DFT results

Within r²SCAN with HSE06 band edges, a substitutional Br impurity in diamond-cubic Ge (space group Fd-3m) is found to have a transition level above valence band (+1/0) of 0.40 eV and a transition level below conduction band (+1/0) of 0.37 eV. a PbS(100) [Fm-3m]/InI(010) [Cmcm] stack was studied in r²SCAN+rVV10 with HSE06 band edges (remark: this method missed its lab check), where its conduction offset (film less substrate) equals -0.97 eV. Within r²SCAN, VNi9Al2 (space group P4/mmm) is found to have a mean spins with what they induce (V) of 0.15 μB. Within r²SCAN, 197Au Mössbauer spectroscopy of TiAuZn (space group P-6m2) is found to have a quadrupole splitting (Au) of 2.20 mm/s, a field gradient Vzz (Au) of 20.7 ×10²¹ V/m² and a field gradient's asymmetry (Au) of 0.01. Within r²SCAN + SOC, Mg2CrV3S8 (space group R-3m) is found to have an orbital moments (spins along c, Cr) of -0.018 μB and an orbital moments (spins along a, Cr) of -0.017 μB. KCaMnBr6 (space group P-31c) was studied in HSE, where its sizes of the largest moments within atomic spheres (Br) equals 0.13 μB. ScNi3 (space group R-3m) was studied in r²SCAN + SOC, where its magnetic anisotropy constant equals -0.38 MJ/m³ and its magnetic anisotropy energy equals -0.041 meV per magnetic atom. Within r²SCAN, Sr2OsN4 (space group P21/m) is found to have a field gradient Vzz (Os) of 6.75 ×10²¹ V/m², a field gradient's asymmetry (Os) of 0.88, a quadrupole coupling size (Os) of 140 MHz and a highest NQR line (Os) of 78.8 MHz. Within HSE, As on S's site in LaAg3P2S8 (space group C2/c) (site 8f at 0.13 0.05 0.02) is found to have a transition level above valence band (+1/0) of 0.36 eV. Within r²SCAN, ZrMnCo2Ir2Al2 (space group P-4m2) is found to have a field gradient Vzz (Mn) of 0.24 ×10²¹ V/m². KBaFeO3 (space group Cmce) was studied in r²SCAN + SOC, where its orbital moments (spins along b, Fe) equals 0.016 μB and its orbital moments (spins along a, Fe) equals 0.016 μB. YFeCuGe2 (space group I-4m2) was studied in r²SCAN + SOC, where its magnetic anisotropy constant equals 0.099 MJ/m³ and its magnetic anisotropy energy equals 0.052 meV per magnetic atom.